1. TiTaC (space group R3m): r2SCAN meta-GGA electronic DOS in a window of about ±0.4 eV centered on the Fermi energy 0.602 states/eV per atom
2. AsP, neutral vacant P site in a sheet, 32-atom supercell, P-rich conditions: r2SCAN meta-GGA (remark: doubtful: a missing or small moment may come from starting with too little spin, or none) energy of formation 2.06 eV
3. IrSF (space group P3m1): rVV10 calculated electronic band gap 1.04 eV
4. LaPtRhGe2 (space group P4/nmm), (100) surface, 8.5 Å film: r2SCAN meta-GGA calculated electronic band gap 0.00 eV
5. strontium cobalt platinum oxide (Sr₂CoPtO₆) (space group No. 87), (100)-oriented surface, 7.9 Å thick film: r2SCAN meta-GGA electronic DOS in a window of about ±0.2 eV centered on the Fermi energy 0.423 states/eV per atom, spin polarization P close to the Fermi level -57.86 %, largest single-site spin moment (m_max) 2.647 μ_B
6. intermetallic SrCd₂ (110) surface (space group No. 74), 6.4 Å thick film: SOGGA electronic DOS in a window of about ±0.2 eV centered on the Fermi energy 0.698 states/eV per atom
7. Co7Ni2 (space group P-31m): GGA-PBEsol electronic DOS in a window of about ±0.4 eV centered on the Fermi energy 1.096 states/eV per atom, spin polarization P close to the Fermi level -60.59 %, largest single-site spin moment (m_max) 1.734 μ_B
8. Ba3MgTaNbO9 (space group P3m1), neutral Ba vacancy (site 1 of 3), 30-atom cell, from the pure elements: HSE06 hybrid DFT (remark: doubtful: it includes the strain energy of another functional's geometry) energy of formation 10.40 eV
9. lanthanum phosphide (LaP₂) (space group No. 9), substitutional Zr impurity at the La site (site 2 of 4), 1 out of 8: GGA-PBEsol lattice parameter along the a axis 12.26 Å, lattice constant b 13.67 Å, lattice constant c 8.675 Å, average bond length at the dopant site (9 nearest neighbors) 2.821 Å, volume change per atom -3.607 %
10. intermetallic CrRh (110) surface (space group No. 123), 5.5 Å thick film: HISS vacuum work function 4.35 eV
11. In₂TeS (space group No. 31): PET-MAD-S 1.6+D3(BJ) (machine-learned potential) G_H 18.51 GPa, VRH Young's modulus 46.16 GPa, highest zone-center phonon frequency of the computed cell 301.5 cm^-1, ν_H 0.247, aggregate compressional wave velocity V_P 3.099 km s⁻¹, transverse elastic wave velocity in the polycrystal 1.796 km s⁻¹
12. Sc3NiAl5 (space group P31m): r2SCAN meta-GGA electronic DOS in a window of about ±0.4 eV centered on the Fermi energy 0.340 states/eV per atom